Si₂Ge≡Ge• centre near the SiO2/relaxed Si0.75Ge0.25(001) interface, 0.9 Å into the Si0.75Ge0.25 from interface 1, total charge 0, reaction: Ge• + HF → Ge-F + H by DFT (r2SCAN) (remark: one path at one site in one model; the released atom ends up bonded, not free; the products have a lower arrangement; not checked against measurements) -> energy change from the isolated neutral dangling bond and gaseous HF to the final state 0.18 eV
SiO2 on biaxially strained Si0.5Ge0.5(001) (in-plane lattice constant of Si), Si dangling bond (backed by two Si and one Ge, a centre of the Pb family) near the interface, 0.9 Å into the Si0.5Ge0.5 from interface 1, total charge 0, reaction: Si• + HF → Si-F + H by LC-ωPBE (remark: one path at one site in one model; the released atom ends up bonded, not free; an end point may not be fully relaxed; the path dips below its end; not checked against measurements) -> energy change from the isolated neutral dangling bond and gaseous HF to the final state -0.13 eV